First-principles data

| crystal | symmetry | system | functional | remark | γ_surf [J/m²] |
|---|---|---|---|---|---|
| Co2Ge | No. 62 | (100) surface plane, 9.9 Å film | r2SCAN meta-GGA | - | 1.4 |
| La2Al2Ge | No. 63 | (100) surface plane, 8.2 Å film | PET-OMat-S (machine-learned potential) | doubtful: the cells may differ in a second way, such as a distortion that only some of them made, so their differences needn't come from the stated change | 0.9 |
| HfCoGe2 | No. 129 | (101) surface plane, 10.4 Å film | PET-OMat-S (machine-learned potential) | - | 1.5 |
| Hf5Fe4Pd | No. 123 | (110) surface plane, 8.7 Å film | SevenNet-l3i5 (machine-learned potential) | - | 1.6 |
| WSb2S | No. 12 | (110) surface plane, 15.6 Å film | HSE06 hybrid DFT | doubtful: it includes the strain energy of another functional's geometry | 0.9 |
| Sn2Se3 | R-3c | (0001) surface, 9.7 Å film | HSE06 hybrid DFT | doubtful: it includes the strain energy of another functional's geometry | 0.1 |
| TiNb7 | No. 139 | (100) surface plane, 11.5 Å film | HSE06 hybrid DFT | doubtful: it includes the strain energy of another functional's geometry | 2.2 |
| SrAu2SiSe4 | No. 23 | (100) surface plane, 9.8 Å film | SCAN+rVV10 | doubtful: it includes the strain energy of another functional's geometry | 0.6 |